Task: estimate the HSE06 result for TaOs2In in Fm-3m (remark: without LO-TO splitting).
Answer: highest-frequency Γ mode without LO–TO splitting 201 cm^-1

Q: What does HSE06 give for Co3Si in Pm-3m?
A: The atomic volume is 11.5 Å3/atom.

Q: What does optB88-vdW give for 4H-Ag in P63/mmc (+2% biaxial strain in the (0001) plane)?
A: The N(E) within ~0.2 eV of EF is 0.274 states/eV per atom, the mean Fermi velocity ⟨vF⟩ is 13.88 10⁵ m/s and the average in-plane normal stress (+ tensile, − compressive) is 3.503 GPa.

Q: What does PBEsol give for KZn2BO3Cl2 in R32 (+1.5% biaxial strain in the (0001) plane, other dimensions held)?
A: The elastic strain energy is 3.725 meV atom⁻¹ and the average in-plane normal stress (+ tensile, − compressive) is 1.903 GPa.

Task: estimate the WC result for HfNb2Al in P4/mmm.
Answer: formation energy -0.11 eV per atom

Task: estimate the PET-MAD-S 1.6 (machine-learned potential) result for Co2HfSi2 in I4/mmm (-1.5% biaxial strain in the (100) plane).
Answer: atomic volume 12.8 Å3/atom

Q: What does PBEsol give for Mg3Ti2 in R-3m (fixed Mg3Hf2 cell)?
A: The lowest zone-center optical phonon frequency (negative if imaginary) is 61.87 cm^-1.

Q: What does PBEsol give for CuHg2ScSe4 in I-4 (remark: doubtful)?
A: The hole eff. mass (directional harmonic avg.) is 1.355 m_e.

Q: What does MACE-MPA-0 (machine-learned potential) give for LaNi2Ga in R-3m?
A: The lowest zone-center optical phonon frequency (negative if imaginary) is 65.15 cm^-1.

Task: estimate the PBEsol result for Ta2InC in R3m.
Answer: atomic volume 15.2 Å3/atom

Q: What does MACE-MPA-0 (machine-learned potential) give for LaPtGe2Si in I4mm?
A: The atomic volume is 19.9 Å3/atom.

Task: estimate the HSE12s result for ZnPdP in F-43m.
Answer: calculated electronic band gap 0.00 eV

Q: What does r2SCAN give for NiIn2 in Fm-3m (on the lattice of AuIn2)?
A: The total magnetic moment per atom is 0.00 μ_B/atom.

Task: estimate the GFN1-xTB (tight binding) result for Pb3ZnSe2Te2 in R-3m.
Answer: bulk elastic modulus 74 GPa

Task: estimate the HSE06 result for ScLaPt2Al2 in P-3m1 (at 12 GPa).
Answer: lowest zone-center optical phonon frequency (negative if imaginary) 84.83 cm^-1

Task: estimate the HSE06 result for ScAuAg in I4mm (ε = +2% along [110], all other strain components zero).
Answer: lowest zone-center optical phonon frequency (negative if imaginary) 97.77 cm^-1